Formula	Space group	Functional	Result
AgZn6Ga2	Immm	r2SCAN	interband contribution to ε2 at 3 eV 15; interband contribution to ε2 at 5 eV 2.9
RbGaGeS4	P21	r2SCAN+rVV10	average Bader charge of Rb 0.85 e; average Bader charge of Ga 1.31 e; average Bader charge of Ge 1.44 e; average Bader charge of S -0.90 e